Simulation summary

crystal & symmetry & functional & result \\
\hline
Co₂CuGe₃ & P2₁/c & r2SCAN & formation energy from the elements -0.01 eV/atom \\
CY₉ & R3̄m & r2SCAN & maximum local magnetic moment 0.38 μB; μ_0M_s 0.00 T; magnitude of the spin polarization at the Fermi level 0.00 %; energy by which FM order is favored over the best competing order -37 meV per magnetic atom \\
Ge₄STe₃ & R3m & vdW-DF-cx & net spin moment 0.00 μB/atom \\
CoHf2O5 & Cmc21 & r²SCAN+U & D_calc 9.29 g/cc; formation energy ΔE_cp relative to the most competing phases 145 meV per atom \\